With GGA-PBEsol, we obtain for Cu solute at the Ir Σ5(210)[001] STGB (fcc) (solute coverage 1.21 atoms/nm²) (remark: the same calculation in r2SCAN missed its lab check) a segregation energy at the most stable site, relative to the most stable site in bulk Ir (negative = bound) of -0.20 eV.